First-principles data

Calculations on the CH3/TiSi2(021) adsorption system (C49 phase, Si outermost layer, axes ordered a < c < b) with RPBE//rev-vdW-DF2 (remark: the same calculation in rev-vdW-DF2 missed its lab check) yield a surface binding energy of the adsorbate, Eb (negative if bound) of -2.16 eV and a formation energy (reference species: CH4(g), H2(g)) of 0.21 eV.
With B2GP-PLYP-D3(BJ)//ωB97X-D3(BJ), we obtain for the GeH(CF3)⁻ + H dissociation channel of electron attachment to an isolated GeH2(CF3) molecule (remark: not checked against measurements) a thermochemical threshold at 0 K of 0.57 eV.
Calculations on solid Pd(C8H8F6NO2)2 (C8H8F6NO2 has SMILES COCCN=C(C=C([O-])C(F)(F)F)C(F)(F)F) (molecular crystal, space group P-1, 2 formula units per primitive cell, an ordered model of a disordered crystal) with rev-vdW-DF2 yield a dens. of 2.009 g/cm3.
With r2SCAN+rVV10, we obtain for monoclinic P21/c HfO2 with uncompensated V_O on 1.56% of the O sites (pseudomorphic to the polar phase's (001) plane biaxially strained by -2%, adopting its own minimum-energy orientation, Hf32O63 cell) a mean atomic charge of Hf from Bader analysis of 2.67 e and a mean atomic charge of O from Bader analysis of -1.36 e.
Calculations on adsorbed AlBr3 on the Al-terminated γ-TiAl(110) surface with r2SCAN+rVV10//rev-vdW-DF2 (remark: the same calculation in rev-vdW-DF2 missed its lab check on binding energies; the slab's lower magnetic state isn't used) yield a harmonic free energy of adsorption at 10 Pa and 200 °C of -0.93 eV, a harmonic free energy of adsorption at 10 Pa and 300 °C of -0.68 eV and a harmonic free energy of adsorption at 10 Pa and 400 °C of -0.42 eV.
Calculations on an O atom (bonded to 2 Ga and 1 Zn; 3.64 Å from the defect) at interstitial H (charge -1; as H on metal; nearest metals Zn at 1.7 Å, Ga at 1.9 Å, Ga at 2.5 Å, Ga at 2.8 Å and Zn at 3.1 Å) in amorphous oxide with a metal composition of In:Ga:Zn = 1:2:1 with LAK on r2SCAN geometries (remark: such values missed their lab check; a learned potential made the glass; usually not the lowest form at this charge; includes a lasting rearrangement of the glass) yield a C_Q(¹⁷O) of 5.27 MHz.
With scalar-relativistic r2SCAN, we obtain for the aluminum–iodine neutral-atom pair in isolation (zero of energy at infinitely separated atoms, lowest electronic state obtained) (remark: not checked against measurements) an interaction energy ΔE_int at 2 Å of -1.341 eV and an interaction energy ΔE_int at 2.2 Å of -3.160 eV.
With rev-vdW-DF2//r2SCAN+rVV10, we obtain for MoCl5 adsorbed on a full inhibitor layer of 1,2-ethanedithiol (bound by ethanedithiol → C2H4* + 2 S* + H2; 2.0 per nm²) on bare (110) face of tungsten (slab cell with a surface area of 1.48 nm²) (remark: not checked against measurements) an energy change on adsorption of the intact molecule (negative if bound) of -1.13 eV.
Calculations on a substitutional Bi impurity at the Al site in α-Al2O3 (global-minimum configuration found for each charge state) with DD-r2SCAN (remark: not checked against measurements) yield a (+/0) level relative to the valence band maximum of 3.92 eV, a shift per unit pressure of the (+1/0) defect level measured from the valence band edge, ET − EV of 14 meV/GPa and a linear pressure coefficient of E_CBM − ε(+1/0) of 36 meV/GPa.
With HSE, we obtain for the Ga_Si–Sn_Si complex in diamond cubic Si (charge 0, spin 1/2, about C3v symmetry, nucleus: Si with 4 Si at 2.35 to 2.36 Å, 3.87 Å from the atom with the most spin, mean of 3 alike) (remark: probably depends on the cell's size; the isotropic part lacks core polarization) a smallest-magnitude principal value of the ²⁹Si hyperfine tensor of -1.89 MHz, a ²⁹Si principal hyperfine coupling constant (intermediate in magnitude) of -2.26 MHz and a ²⁹Si principal hyperfine coupling constant of largest magnitude of -14.6 MHz.
Calculations on an O atom (bonded to 1 In, 1 Ga and 1 Zn; 2.77 Å from the defect) at an O vacancy holding one H (charge -1; as H on metal; the missing O was bonded to 2 Ga and 1 Zn; nearest metals Ga at 1.9 Å, Zn at 2.1 Å, Ga at 2.7 Å, Ga at 3.1 Å and Zn at 3.4 Å) in amorphous-phase InGaZnO4 with r²SCAN (remark: such values missed their lab check; a learned potential made the glass; it may ionize in a larger cell; metals trap two of the electrons, and in HSE06 such forms are almost never as stable as charge +1) yield a C_Q(¹⁷O) of 4.14 MHz and an asymmetry parameter η of the electric field gradient tensor of 0.54.
With r2SCAN+rVV10, we obtain for niobium substituted on the hafnium site at the 180° domain wall on (100) in ferroelectric Pca2_1 HfO2 (tetragonal order retained and polar layers in registry across the DW, defect charge +1, site (0, 0, 0) of the nonpolar reference cell, 1 defect/51 Å² of DW) (remark: not checked against measurements; the fixed cell favours places midway through a step; uncorrected for its images' field, which can attract the wall) a trapping energy of the defect at the domain wall, positive if attractive of 0.069 eV.